With rev-vdW-DF2, we obtain for the band of the bend of CH bonded to two C and Ru (mixed with the C-C stretch of CH bonded to two C and Ru; the 4th highest in wavenumber of 6 such; 2 modes per cell) at the reacting site after the step Si-H* + RuCp2 → Si-Ru(C5H5)* + CpH on Si(100)-(2×1):H with one H bonded to each Si of every dimer (A_cell = 1.2 nm²) (remark: not checked against measurements; the product may have lower forms) an infrared band strength per cell for out-of-plane polarisation of 2.4 km/mol.
With r2SCAN+rVV10, we obtain for the band of the Al-O stretch of OH bonded to Al (2 modes per cell) at the reacting site after the step O-H* + MoO2Cl2 → O-MoO2Cl* + HCl on AlN(10-10), with one OH on each top Al and one H on each top N (0.9 nm² cell) (remark: not checked against measurements; the product may have lower forms) an infrared band strength per cell for out-of-plane polarisation of 63 km/mol.
Calculations on the band of the rock of CH3 bonded to C (the highest in wavenumber of 5 such; 2 modes per cell) at the reacting site after the step O-SiMe3* + [AlMe2(OiPr)]2 → O-Al2Me3(OiPr)2* + SiMe4 (earlier: SiMe3(NMe2) binds at O-H and loses NMe2 as HNMe2) on SiO₂(101) (α-cristobalite, 4.9 single silanols/nm²) (A_cell = 1.6 nm²) with rev-vdW-DF2 (remark: not checked against measurements; the product may have lower forms) yield an infrared band strength per cell for out-of-plane polarisation of 1.3 km/mol.
Calculations on the band of the C-H stretch of CH3 bonded to Si and W (the lower in wavenumber of 2 such; 2 modes per cell) at the reacting site after the step SiMe3(NMe2) → SiMe3* + NMe2* on W(110) with no preadsorbed species (A_cell = 1.1 nm²) with GGA-PBEsol (remark: not checked against measurements; the product may have lower forms) yield an infrared band strength per cell for out-of-plane polarisation of 1.3 km/mol.
With GGA-PBEsol, we obtain for the band of the antisymmetric deformation of CH3 bonded to N (mixed with the antisymmetric deformation of CH3 bonded to C; 2 modes per cell) at the reacting site after the step Ge-H* + Hf(NEtMe)4 → Ge-NEtMe* + HfH(NEtMe)3 on Ge(100)-(2×1):H with one H bonded to each Ge of every dimer (A_cell = 1.3 nm²) (remark: not checked against measurements; the product may have lower forms; rough, from few k-points) an IR intensity per cell summed over both in-plane directions of 63 km/mol.
With GGA-PBEsol, we obtain for the band of the Ga-O stretch of O bonded to Ga and Zn (mixed with the motion of the slab's own bonds; Zn-O stretch of O bonded to Ga and Zn; one mode per cell) at the reacting site after the step O-H* + O-ZnEt* → (O)2Zn* + C2H6 (earlier: ZnEt2 binds at O-H and loses Et as C2H6) on amorphous InGaZnO₄ slab bearing 6.9 OH per square nanometer of surface (A_cell = 1.2 nm²) (remark: not checked against measurements; one small patch, and a learned potential made the glass; the product may have lower forms; rough, from few k-points) an IR intensity per cell summed over both in-plane directions of 240 km/mol.
With r2SCAN+rVV10, we obtain for the band of the rock of CH3 bonded to three Mo (the higher in wavenumber of 2 such; one mode per cell) at the reacting site after the step AlMe2(OiPr) → AlMe(OiPr)* + Me* on bare Mo(110) (1.1 nm² cell) (remark: not checked against measurements; the product may have lower forms) an infrared band strength per cell for out-of-plane polarisation of 0.0 km/mol.
With GGA-PBEsol, we obtain for the band of the antisymmetric N-H stretch of NH2 bonded to Si (one mode per cell) at the reacting site before the step N-HfCl3* + N2H4 → N-HfCl2(NHNH2)* + HCl (earlier: HfCl4 binds at N-H and loses Cl as HCl) on β-Si₃N₄(0001) surface terminated with 6.0 NH₂ and 6.0 NH per nm² (A_cell = 1.5 nm²) (remark: not checked against measurements) an infrared band strength per cell for out-of-plane polarisation of 2.6 km/mol.
With GGA-PBEsol, we obtain for the band of the C-H stretch of CH bonded to two C (5 modes per cell) at the reacting site after the step O-H* + SiPh(OMe)3 → O-SiPh(OMe)2* + MeOH on hydroxylated α-Al₂O₃(0001) surface with 15.3 bridging OH groups per nm² (A_cell = 1.4 nm²) (remark: not checked against measurements; the product may have lower forms) an infrared band strength per cell for out-of-plane polarisation of 3.5 km/mol.
Calculations on the band of the umbrella of CH3 bonded to C (3 modes per cell) at the reacting site after the step Ru(dmbd)(CO)3 → Ru(dmbd)(CO)2* + CO* (dmbd = 2,3-dimethylbutadiene) on Al(111) with no preadsorbed species (A_cell = 1.1 nm²) with r2SCAN+rVV10 (remark: not checked against measurements; the product may have lower forms) yield an infrared band strength per cell for out-of-plane polarisation of 1.9 km/mol.
Calculations on the band of the bend of OH bonded to two Hf (mixed with the bend of OH bonded to three Hf; the 4th highest in wavenumber of 4 such; one mode per cell) at the reacting site after the step O-H* + HfCl4 → O-HfCl3* + HCl on hydroxylated monoclinic HfO2(001), with 7.6 bridging OH per nm² (1.1 nm² cell) with GGA-PBEsol (remark: not checked against measurements; the product may have lower forms; less sure, as it couples to atoms that were held; rough, from few k-points) yield an IR intensity per cell summed over both in-plane directions of 54 km/mol.
With GGA-PBEsol, we obtain for the band of the C-H stretch of CH3 bonded to N (the 2nd highest in wavenumber of 4 such; 4 modes per cell) at the reacting site after the step Ti(NMe2)4 → Ti(NMe2)3* + NMe2* on Ru(0001) with no preadsorbed species (A_cell = 1.0 nm²) (remark: not checked against measurements; the product may have lower forms) an infrared band strength per cell for out-of-plane polarisation of 27 km/mol.
With rev-vdW-DF2, we obtain for the band of the C-C stretch of CH bonded to two C and Ru (mixed with the bend of CH bonded to two C and Ru; the higher in wavenumber of 2 such; 2 modes per cell) at the reacting site after the step RuCp2 → Ru(C5H5)* + C5H5* on Ta(110) with no preadsorbed species (A_cell = 1.2 nm²) (remark: not checked against measurements; the product may have lower forms) an infrared band strength per cell for out-of-plane polarisation of 0.8 km/mol.